Within r²SCAN+SOC, the (100) surface of HfNb2Sn (P21/m) (8.5 Å film) (remark: doubtful: it includes the strain energy of another functional's geometry) is found to have a surface energy σ of 2.2 J m⁻².
A (11-20)-oriented surface of rhombohedral AuRbCsCl (R3m) (d_slab = 9.6 Å) was studied in vdW-DF-cx, where its ionization potential equals 4.1 eV.
A thin (101)-oriented layer of Cu3AgPd2 (~8 Å thick ({310} of the parent cubic lattice), outermost Cu replaced by Li) was studied in r2SCAN meta-GGA, where its work function Φ equals 3.6 eV.
The (100) surface of Ti2BN (Cmcm) (7.8 Å film) was studied in DFT (PBEsol), where its work function Φ equals 3.8 eV.
Bi substituting for Cu in stannite Cu2CdSiTe4 (I-42m) (1 in 8) was studied in r2SCAN meta-GGA, where its theoretical widest band gap in the vicinity of the Fermi level equals 0.524 eV and its theoretical energy separation between the highest filled and lowest empty states equals 0.000 eV.
IrRu4Ni3 (P2/m) was studied in r2SCAN meta-GGA, where its volume equals 13 Å^3/atom.
orthorhombic ScGa4InN6 (Pmm2) was studied in r2SCAN meta-GGA, where its CBM effective mass equals 0.21 m0.
Within MACE-MPA-0 (machine-learned potential), the Co_Ir defect (next to 4 In and 8 Ir) in tetragonal ordered Ir3In0.5Al0.5 (P4/mmm) (site fraction 1/24) is found to have an energy of substitution of 0.2 eV.
Within DFT (PBEsol), the neutral V_Cu defect (site 1 of 3) in monoclinic Al5Cu7Zr (C2) (26 atoms per supercell) is found to have a near-Fermi-level density of states (DOS, window half-width ≈ 0.4 eV) of 0.340 states/eV per atom.
Within HSE12s, a sheet of Ga2Se5 (C2/m) (1 layer) is found to have a CBM depth below vacuum of 3.7 eV.
A (001)-oriented surface of monoclinic ZrCu2S3 (C2/m) (d_slab = 6.4 Å) was studied in r²SCAN+rVV10, where its surface energy σ equals 0.6 J m⁻².
Within DFT (PBEsol), a (110)-oriented surface of orthorhombic ZnTi2Ge3 (Amm2) (d_slab = 7.7 Å) is found to have a surface energy σ of 1.5 J m⁻².
Within HSE06 hybrid DFT, tetragonal Au8TaSc (P4/m) is found to have a near-Fermi-level density of states (DOS, window half-width ≈ 0.4 eV) of 0.263 states/eV per atom, a Voigt–Reuss–Hill shear modulus of 47.87 GPa, an E_Hill of 130.5 GPa, a maximum phonon frequency at Γ (simulation cell) of 224.2 cm-1, a ν_VRH of 0.364 and a polycrystalline longitudinal sound velocity of 3.608 km/s.
Within MS-B86bl, the Ag_Rh defect in tetragonal Al5Rh (I4/mcm) (doped with 25% silver) is found to have a near-Fermi-level density of states (DOS, window half-width ≈ 0.4 eV) of 0.291 states/eV per atom.
A (110)-oriented surface of tetragonal Ag4NiSc5 (P4/mmm) (d_slab = 9.3 Å) was studied in HSE06 hybrid DFT, where its work function Φ equals 3.5 eV.
triclinic CsP2H3O6 (P-1) was studied in r²SCAN+rVV10, where its theoretical widest band gap in the vicinity of the Fermi level equals 6.351 eV and its theoretical energy separation between the highest filled and lowest empty states equals 6.351 eV.